DFT results

La5O2NS4 (space group C2/m), interstitial H, in the growth that favours it most; r2SCAN with HSE06 band edges; defect formation energy at mid-gap -0.03 eV
B1 Ca1 N1 Pd1 (space group P4/nmm), (100)-oriented surface, outermost layer B1 Ca1 N1 Pd1, subsurface B1 Ca1 N1 Pd1; r²SCAN; azimuthally averaged tensile surface stress 1.0 N/m
Al2 N3 Ti5 (space group R-3m), (10-11)-oriented surface, outermost layer Ti, subsurface N, Al, Ti and Ti; r²SCAN; work function 3.46 eV
tetragonal yttrium tantalate (space group I4_1/a), O-site Cl (Cl_O); r2SCAN with HSE06 band edges (remark: further charges may be stable); emission FWHM at room temperature for hole capture in charge state 0 0.66 eV